Formula; Symmetry; System; Method; Remark; Result; expt.
NbN; I41md; (110) surface, 4.1 Å film; PBE; -; electron work function 2.87 eV; NbN (phase not stated): work function 3.92 eV
trigonal MgZn2Te3; P3m1; P dopant on a Te site (P(Te)) (next to 1 Mg and 3 Zn), P doping level: 8.33%; PBEsol; doubtful; "total spin magnetic moment of the cell 0.410 Bohr magnetons; largest local spin magnetic moment μ_spin 0.041 Bohr magnetons"; -
GeSi3O8; Cmmm; neutral Ge-on-Si antisite (site 1 of 2), 24-atom cell; r2SCAN; -; "calculated largest gap near EF 4.716 eV; calculated electronic gap between occupied and empty levels 4.716 eV"; -
monoclinic ordered Ge0.5Si0.5O2; P21/c; (0 0 1) facet, 9.4 Å thick layer; PBE+D3(BJ); -; electron affinity (EA) 4.68 eV; -
B3 AlSb; -; (1 1 0) facet, 13.1 Å thick layer; PBEsol; -; specific surface energy 0.63 J/m²; -
monoclinic ordered BiSbSe1.5Te1.5; Cm; -; vdW-DF-C09; doubtful: it includes the strain energy of another functional's geometry; heat of formation -0.24 eV per atom; -
tetragonal GaAl2N2As; I-4m2; (1 0 0) facet, 5.1 Å thick layer; PBEsol; -; electronic density of states near the Fermi level (within about 0.2 eV) 0.146 states/eV per atom; -
scheelite-type PbWO4; I41/a; (0 0 1) facet, 6.0 Å thick layer; PBE0@PBE; -; calculated bandgap 5.49 eV; bulk PbWO4 (scheelite, I41/a): band gap 3.9 eV